| formula | space group | system | method | remark | result |
|---|---|---|---|---|---|
| amorphous SiO₂ film surface with an areal OH density of 4.1/nm² | - | reaction O-H* + InMe3 → O-InMe2* + CH4 (InMe3 = trimethylindium), in-plane cell area 1.45 nm² | rev-vdW-DF2//r2SCAN+rVV10 | r2SCAN+rVV10 missed its lab check on barriers; one patch of a glass that a learned potential made; the slab has a lower form | barrier height measured from the adsorbed state 0.13 eV; ETS relative to the separated reactants -0.50 eV |
| beta-silicon nitride | - | (B_Si + C_Si) complex, charge +1, spin 1, about Cs symmetry, nucleus: N with 1 B at 1.57 Å and 2 Si at 1.73 Å, 2.45 Å from the atom with the most spin, mean of 2 alike | r2SCAN on HSE06 geometries | - | e²Qq/h (¹⁴N) -2.02 MHz; integrated spin magnetization in the atom's Voronoi volume 0.108 electrons |
| gas-phase ion-pair dissociation e⁻ + SnCl₃(OSiH₃) → SnCl₂(OSiH₃)⁺ + Cl⁻ + e⁻ | - | - | ωB97M-V//ωB97X-D3(BJ) | not checked against measurements | thermochemical reaction threshold ΔE(0 K) 8.45 eV |
| H/Si(100) adatom system (clean substrate, p(2×2) asymmetric-dimer model) | - | areal density of adsorbates: 0.85 nm⁻² | rev-vdW-DF2//r2SCAN+rVV10 | the same calculation in r2SCAN+rVV10 missed its lab check | adsorption energy, defined as E(adsorbate/surface) − E(surface) − E(free adsorbate) -3.15 eV; adsorption energy with respect to 1/2 H₂(g) -0.72 eV |
| 4H-silicon carbide | - | (C_Si + O_C) complex, 4H, q = +2, Cs symmetry | PBEsol at r2SCAN's lattice | - | mean separation of the defect's carbon atom from 3 neighbouring carbon atoms 1.517 angstrom; mean O–Si distance (defect O to 3 Si neighbours) 1.844 angstrom |
| clean anatase TiO₂(101) surface | - | ordered monolayer of the thiol C11H24OS (R-SH → RS* + H*, R = 11-hydroxyundecyl, H* on a surface anion), Γ = 5.17 molecules nm⁻², 2/cell | BEEF-vdW on rev-vdW-DF2 geometries | this kind of calculation missed its lab check; such changes were mostly too negative; protons moved, so the layer isn't quite the equation's product | work function shift ΔΦ on coating (vacuum-level step, excluding band bending) -0.39 eV |
| Hg₃Zr | Pm3̄m, no. 221 | relaxed using the r2SCAN functional | HSE06 + Boltzmann transport with a constant mean free path | the same calculation in r2SCAN missed its lab check; the lattice has imaginary phonons at 295 K in one or more functionals; the mean Hall coefficient's sign depends on the scattering that is assumed | ordinary Hall coefficient R0 in the weak-field limit at 295 K (negative for electron-like carriers) 1.87 ×10⁻¹⁰ m³/C |
| amorphous In-Ga-Zn-O (In:Ga:Zn = 1:4:1) | - | Ga atom (bonded to 5 O at 1.87 to 2.09 Å), defect-free, melt-quenched sample 2 | r2SCAN with semicore states | such values missed their lab check; a learned potential made the glass | C_Q (e²qQ/h) of ⁷¹Ga 18.3 MHz |